Calculated properties

Q: What does HSE06 give for Si-site C complexed with H in the vicinity of the interface between SiO$_{2}$ and basal-plane 4H-SiC (5.8 Å into the 4H-SiC from interface 1, the Si face, (0001), of 4H-SiC against SiO2) (remark: one site in one model; not checked against measurements)?
A: The binding energy (positive if bound) relative to interstitial H 7.0 Å into the 4H-SiC (Fermi level at the CBM of 4H-SiC) is 1.05 eV.